Simulation summary

Within PET-OMat-S (machine-learned potential), NbWMo [Fmm2] ((001)-plane biaxial strain: +2.4%) is found to have a volume of 17.1 Å³/atom.

Within GGA-PBEsol, BiSi2NbO8 [I-4m2] is found to have a hole mass (harmonic mean over directions) of 0.544 m_e.

TaWC₂ [P4/mmm] ((001)-plane biaxial strain: -1.5%) was studied in PET-OMAD-S (machine-learned potential) (remark: without LO-TO splitting), where its highest zone-center phonon equals 633 cm-1.

Within GGA-PBE, Mg2CdO3 [Immm] (on the lattice of Mg2ZnO3) is found to have a mean distance to the nearest neighbour of 2.056 Å and a mean distance from the Cd site to its 6 nearest neighbours of 2.226 Å.

Within PET-OMAD-S (machine-learned potential), Cu₆GaSi [Pmm2] is found to have a formation energy of -0.13 eV/atom.

Within r²SCAN, Sc8InGaAl2N12 [P-1] (-3% biaxial strain in the (001) plane) is found to have a lowest optical phonon at the zone centre (negative if imaginary) of 141.6 cm⁻¹.

Te₆O₁₁Br₂ [Cmcm] ([001]–[010] shear strain: +3%) was studied in MACE-MPA-0 (machine-learned potential), where its energy relative to the unstrained cell equals 0.450 meV/atom and its shear stress equals 0.272 GPa.

Ti3SiO8 [P2/m] (-3.6% biaxial strain in the (001) plane, other dimensions held) was studied in PET-OMat-S (machine-learned potential), where its energy relative to the unstrained cell equals 44.82 meV/atom and its mean in-plane stress, positive in tension equals -20.85 GPa.

TiCoCu₂Al₂ [Amm2] was studied in GGA-PBE, where its formation energy equals -0.27 eV/atom.

Within GGA-PBE, WRe [Cmmm] is found to have a density of states within about 0.2 eV of the Fermi level of 0.843 states/eV per atom and a mean Fermi velocity of 6.823 10⁵ m/s.

In the lab, NiPS3 (C2/m) shows an optical gap of 1.6 eV (monoclinic). Within rev-vdW-DF2, nickel phosphorus trisulfide [C2/m] is found to have a calculated band gap of 0.37 eV.

Within MACE-MPA-0 (machine-learned potential), Ti₈C₅ [R-3m] ((0001)-plane biaxial strain: -2.25%) is found to have a volume of 12.0 Å³/atom.